## Rb₂Zn(H₂P₂O₇)₂·2H₂O (P-1)
r2SCAN results
average self-force constant of Rb: 31 N/m
average self-force constant of Zn: 143 N/m
average self-force constant of H: 220 N/m
average self-force constant of P: 1044 N/m
average self-force constant of O: 413 N/m

## MnH2C6O4S (C2/c)
r2SCAN+rVV10 results
vibrational free energy F_vib at T = 50 K: 147 meV/atom
vibrational free energy F_vib at T = 100 K: 145 meV/atom
vibrational free energy F_vib at T = 200 K: 138 meV/atom
vibrational free energy F_vib at T = 298 K: 127 meV/atom
vibrational free energy F_vib at T = 600 K: 66 meV/atom
vibrational free energy F_vib at T = 1000 K: -58 meV/atom

## MnSc2Se2S2 (Cm)
r2SCAN results
1D u_rms(Mn) at 0 K: 0.053 Å
1D u_rms(Sc) at 0 K: 0.047 Å
1D u_rms(Se) at 0 K: 0.041 Å
1D u_rms(S) at 0 K: 0.051 Å

## rhombohedral AgBiSe2 (R-3m)
r2SCAN results
% change in a per 1% change in cell volume: 0.27
percent c-axis strain at 1% volumetric strain: 0.46

## pentavanadium octasulfide (C2/m)
r2SCAN+U and PBEsol+U results
static k value: 21.9

## AlSiTe₃ (P-31m)
r2SCAN+rVV10 results
r.m.s. amplitude of thermal vibration of Al along the c-axis at T = 298 K: 0.146 Å
u_rms,⊥c(Al, 298 K): 0.106 Å
r.m.s. amplitude of thermal vibration of Si along the c-axis at T = 298 K: 0.133 Å
u_rms,⊥c(Si, 298 K): 0.092 Å
r.m.s. amplitude of thermal vibration of Te along the c-axis at T = 298 K: 0.129 Å
u_rms,⊥c(Te, 298 K): 0.099 Å

## GdCrTeO6 (P-31c)
r2SCAN+U results
vibrational free energy F_vib at T = 50 K: 72 meV/atom
vibrational free energy F_vib at T = 100 K: 71 meV/atom
vibrational free energy F_vib at T = 200 K: 63 meV/atom
vibrational free energy F_vib at T = 298 K: 48 meV/atom
vibrational free energy F_vib at T = 600 K: -32 meV/atom
vibrational free energy F_vib at T = 1000 K: -193 meV/atom

## forsterite (Mg2SiO4) (Pnma), electrons
r2SCAN + spin-orbit coupling results
largest ratio of power factor to scattering time at 300 K: 2.7 ×10¹⁰ W/(m K² s)
largest ratio of power factor to scattering time at 600 K: 7.6 ×10¹⁰ W/(m K² s)
largest ratio of power factor to scattering time at 900 K: 14 ×10¹⁰ W/(m K² s)

## Sr₃Rh₂O₆ (R-3c)
r2SCAN results
strontium phonon band centre: 144 cm⁻¹
rhodium phonon band centre: 222 cm⁻¹
oxygen phonon band centre: 395 cm⁻¹

## MgCdSi₂As₄ (I-4), electrons as charge carriers
r2SCAN + spin-orbit coupling results
S (300 K, doping 1e+18 cm⁻³): -372 uV/K
S (300 K, doping 1e+19 cm⁻³): -188 uV/K
S (300 K, doping 1e+20 cm⁻³): -86 uV/K
S (300 K, doping 1e+21 cm⁻³): -40 uV/K

## CaPtO3 (Cmcm), at 300 K
r2SCAN results
cutoff frequency for 50% of the phonon heat transport: 103 cm⁻¹
cutoff frequency for 90% of the phonon heat transport: 252 cm⁻¹

## Ba₂Sr₂As₂O (I4/mmm), evaluated at temperature T = 300 K
r2SCAN+rVV10 results
phonon frequency at 50% of cumulative κ_lat (grain size 100 nm): 53 cm⁻¹
phonon frequency at 90% of cumulative κ_lat (grain size 100 nm): 215 cm⁻¹

## W₃Mn₃C (Fd-3m)
r2SCAN results
pressure coefficient of the highest-frequency mode: 4.2 cm-1/GPa
Gruneisen parameter of the highest phonon mode: 1.22
minimum mode Grüneisen parameter γ_min (ω ≥ 50 cm-1): 0.2
bulk modulus B: 207 GPa

## Cs₂CdV₂O₆Cl₂ (Cm)
r2SCAN results
volume per atom: 21.2 Å³/atom

## Li3GaSiO5 (Pna21), at 600 K
r2SCAN results
lattice thermal conductivity (kL): 5.3 W/m·K
kL (no isotope scattering): 5.3 W/m·K
lattice thermal conductivity including grain-boundary scattering (100 nm grains): 4.0 W/m·K
lattice thermal diffusivity αL: 1.4 mm²/s
heat capacity at constant volume (Cv): 3.64 MJ/(m³ K)
mode-heat-capacity-weighted average anharmonic linewidth as a percentage of frequency: 3.0

## CaBiO₃ (R3)
r2SCAN results
remark: signs depend on the cell's orientation
optical-phonon contribution to the Pockels tensor element r22: -2.40 pm/V
optical-phonon contribution to the Pockels tensor element r11: -3.74 pm/V
optical-phonon contribution to the Pockels tensor element r33: 2.94 pm/V
optical-phonon contribution to the Pockels tensor element r13: 3.47 pm/V
optical-phonon contribution to the Pockels tensor element r51: 2.71 pm/V
optical-phonon contribution to the Pockels tensor element r41: -0.20 pm/V